Computed values

* O on N's site in a stack of amorphous Al2O3 between TiN(001) electrodes, 4.2 Å inside the electrode from interface 1, at a site bonded to 6 Ti, 8.6×10¹³ per cm²: HSE06 (remark: one site in one model) Bader charge of the O atom -1.49 e
* interstitial O in a stack of amorphous SiO2 between Mo(110) electrodes with 1.8 more O per nm², 3.3 Å inside the electrode from interface 1, 8.9×10¹³ per cm²: HSE06 (remark: one site in one model) Bader charge of the O atom -1.32 e
* O replacing N in the TiN(001)/m-ZrO2(010)/TiN(001) MIM stack, 4.2 Å deep in the electrode from interface 1, site with 6 Ti nearest neighbours, areal density 9.2×10¹³ cm⁻²: LAK (remark: one site in one model) Bader charge of the O atom -1.48 e
* O_N substitution in the TiN(001)/amorphous Ta2O5/TiN(001) sandwich containing 5.2 extra O per nm², electrode termination layer at interface 1, number of Ti neighbours = 5, sheet density 8.6×10¹³/cm²: HSE06 (remark: one site in one model) Bader charge of the O atom -1.40 e